HSEsol gives a (100)-oriented tetragonal Rb₂RuCl₅Br surface (I4mm) (t_film = 7.0 Å) a maximum local spin moment of 1.524 Bohr magnetons. HSE06 hybrid DFT predicts that a (001)-oriented B19 MoRh surface (Pmma) (t_film = 14.3 Å) has an E_vac − EF of 4.8 eV. WC predicts that a (110)-oriented tetragonal Ti₂FeCoSb₂ surface (I4̄2d) (t_film = 4.1 Å) has a DOS near EF (about ±0.2 eV) of 0.594 states/eV per atom, a spin polarisation near the Fermi level of -21.16 % and a maximum local spin moment of 0.837 Bohr magnetons. r2SCAN meta-GGA gives a Si-for-C substitution (Si_C) in cubic Ti₃AuC (Pm3̄m) (on 1 of 8 sublattice sites) a DOS near EF (about ±0.4 eV) of 0.702 states/eV per atom.